Crystal; Case; Method; Restoring force on Mg at 4.79 fs [eV/Å]; Restoring force on Mg at 9.8 fs [eV/Å]; Restoring force on Mg at 14.41 fs [eV/Å]; Restoring force on Mg at 20.87 fs [eV/Å]; Restoring force on Mg at 28.7 fs [eV/Å]; Restoring force on Mg at 36.25 fs [eV/Å]
initially bare MgO(100), then modified (O replaced by 2 F: 2.8 per nm²); recoil ejection of Mg from the surface, kick along the outward normal to the Mg atom, which has 4 Mg-F bonds to the surface and is outermost, 1.41 nm² cell at 0 K, one trajectory after a recoil of 16.22 eV; r²SCAN molecular dynamics; 2.87; 5.71; 6.66; 5.08; 2.85; 2.14